## amorphous SiO2 with 4.1 OH per nm², band of the Si-O stretch of O bonded to Mo and Si (the lower in wavenumber of 2 such; one mode per cell) at the reacting site before the step O-H* + (O)2MoCl3* → (O)3MoCl2* + HCl (earlier: MoCl5 binds at O-H and loses Cl as HCl, then the grafted group loses Cl as HCl to another O-H), 1.5 nm² cell
r2SCAN+rVV10 results
remark: one small patch, and a learned potential made the glass
mean length of the stretching bonds: 1.652 Å

## amorphous InGaZnO4 with a surface OH density of 6.9 nm⁻², band of the O-H stretch of OH bonded to two Zn (one mode per cell) at the reacting site before the step O-H* + HfCl4 → O-HfCl3* + HCl, computational cell 1.2 nm² in area
r2SCAN+rVV10 results
remark: one small patch, and a learned potential made the glass
mean length of the stretching bonds: 0.965 Å
Cartesian force constant between the bond's two atoms (along the bond): 48.8 eV/Å²